Computed values

Calculations on the (041) face of BaCu4Te2 (Cmmm) with PBEsol yield an E_surf of 0.4 J/m^2.
Calculations on Sc3ZrN4 (Pm-3m) with G0W0 from r2SCAN yield a τ_e at 2 eV (G₀W₀) of 6.9 fs, an electron IMFP at 2 eV (G0W0) of 5.6 nm and an electron IMFP at 5 eV (G0W0) of 1.4 nm.